First-principles data

m-Hf0.5Zr0.5O2 (111) slab in vacuum (P21/c, 6 cation layers), Hf and Zr in alternate planes, bare, doped with 1 Ti for Hf per 49 Å² cell, dopants in the second cation layer by one-shot HSE06 on r2SCAN+rVV10 orbitals and geometries (remark: the same calculation in r2SCAN+rVV10 missed its lab check) -> Ti segregation energy relative to the film centre (negative if favourable) -0.188 eV per Ti